According to r2SCAN with semicore states, a Ga atom (bonded to 4 O at 1.83 to 1.95 Å) (the 2nd highest in coupling of 3 such) in amorphous 1:4:1 indium-gallium-zinc oxide (defect-free quenched configuration #7) (remark: such values missed their lab check; a learned potential made the glass) has a quadrupole coupling C_Q of ⁷¹Ga of 20.3 MHz.
According to DFT-r2SCAN, a Ga atom (neighbours O at 1.83, 1.85 and 1.86 Å; H at 1.56 Å; nearest metal Ga at 2.87 Å; 1.56 Å from the defect) at an O vacancy holding one H (charge +1; as H on metal; the missing O was bonded to 2 Ga and 1 Zn; nearest metals Ga at 1.6 Å, Zn at 2.3 Å, Ga at 2.8 Å, Ga at 2.8 Å and Ga at 3.2 Å) in amorphous Ga-Zn oxide (Ga:Zn = 5:1) (remark: such values missed their lab check; a learned potential made the glass) has a quadrupole coupling C_Q of ⁷¹Ga of -21.5 MHz and a field-gradient asymmetry η of 0.43.
According to LAK on r2SCAN geometries, a Ga atom (bonded to 4 O; 3.95 Å from the defect) at interstitial H (charge -1; as a hydroxyl; nearest metals Ga at 2.5 Å, Zn at 2.5 Å, Ga at 2.5 Å, Ga at 2.7 Å and Ga at 2.8 Å) in amorphous ternary oxide containing gallium and zinc in a mole ratio of 2 to 1 (remark: such values missed their lab check; a learned potential made the glass; metals trap two of the electrons) has a quadrupole coupling C_Q of ⁷¹Ga of 11.7 MHz.
At the LAK on r2SCAN geometries level, a Ga atom (bonded to 4 O; 2.77 Å from the defect) at interstitial H (charge +1; as a hydroxyl; nearest metals Ga at 2.3 Å, In at 2.4 Å, Ga at 2.5 Å, In at 2.7 Å and Ga at 2.8 Å) in amorphous In-Ga oxide (In:Ga = 1:5) (remark: such values missed their lab check; a learned potential made the glass) shows a quadrupole coupling C_Q of ⁷¹Ga of 21.4 MHz.